First-principles data

formula; space group; case; method; result
Zr5Ta4C5N4; No. 166; (01-12) face; r2SCAN; surface energy 2.33 J/m2
NbW3; Cmcm; -; r2SCAN; "shear modulus 126 GPa; Young's modulus 330 GPa"
Ti8Si3N10; No. 160; -; r2SCAN; volume 10.4 Å³/atom
magnesium niobium sulfide (MgNb3S6); No. 193; -; r2SCAN+rVV10; "density 4.42 g/cm³; cohesive energy 5.50 eV/atom; states at Fermi level 0.337 per eV per atom"